Calculations on Ba₄Ir₂O₉ in P3̄m1 with MACE-MPA-0 (machine-learned potential) yield a single-crystal elastic constant C44 of 44.71 GPa, a VRH Poisson's ratio of 0.267, a longitudinal acoustic velocity (polycrystalline average) of 4.284 km/s, a polycrystalline shear wave velocity of 2.415 km/s and a Θ_D (elastic) of 311.3 K.

Calculations on HfNiGe in P6₃mc with PET-OMat-S (machine-learned potential) yield a single-crystal elastic constant C44 of 99.89 GPa, a VRH Poisson's ratio of 0.250, a longitudinal acoustic velocity (polycrystalline average) of 4.818 km/s, a polycrystalline shear wave velocity of 2.783 km/s and a Θ_D (elastic) of 367.0 K.

Calculations on Ir₃Si₂ in P3̄m1 with PET-OMat-S (machine-learned potential) yield a single-crystal elastic constant C44 of 144.5 GPa, a VRH Poisson's ratio of 0.307, a longitudinal acoustic velocity (polycrystalline average) of 5.107 km/s, a polycrystalline shear wave velocity of 2.693 km/s and a Θ_D (elastic) of 368.1 K.

Calculations on Hg₄N₂ICl in P6₃/mmc with PET-OMat-S (machine-learned potential) yield a single-crystal elastic constant C44 of 12.01 GPa, a Γ-point frequency of the computational cell's topmost phonon branch of 654.1 cm⁻¹, a mixing enthalpy with respect to P63/mmc Hg₂NCl and P63/mmc Hg₂NI of -2.131 meV atom⁻¹, a VRH Poisson's ratio of 0.350, a longitudinal acoustic velocity (polycrystalline average) of 3.052 km/s and a polycrystalline shear wave velocity of 1.468 km/s.

With PET-OMat-S (machine-learned potential), we obtain for Nb₂RhCo in P4/mmm a single-crystal elastic constant C44 of 79.39 GPa, a VRH Poisson's ratio of 0.384, a longitudinal acoustic velocity (polycrystalline average) of 5.259 km/s, a polycrystalline shear wave velocity of 2.285 km/s and a Θ_D (elastic) of 310.8 K.

With MACE-MPA-0 (machine-learned potential), we obtain for Ta₃Ni₄ in I4/mmm a single-crystal elastic constant C44 of 89.34 GPa, a VRH Poisson's ratio of 0.314, a longitudinal acoustic velocity (polycrystalline average) of 4.508 km/s, a polycrystalline shear wave velocity of 2.349 km/s and a Θ_D (elastic) of 324.5 K.

With PET-OMat-S (machine-learned potential), we obtain for FePtPdNi in R3m a single-crystal elastic constant C44 of 65.69 GPa, a VRH Poisson's ratio of 0.296, a longitudinal acoustic velocity (polycrystalline average) of 4.563 km/s, a polycrystalline shear wave velocity of 2.457 km/s and a Θ_D (elastic) of 341.6 K.

Calculations on Co₃Ga₂ in P4/mmm with PET-OMat-S (machine-learned potential) yield a single-crystal elastic constant C44 of 110.7 GPa, a VRH Poisson's ratio of 0.343, a longitudinal acoustic velocity (polycrystalline average) of 5.331 km/s, a polycrystalline shear wave velocity of 2.609 km/s and a Θ_D (elastic) of 383.1 K.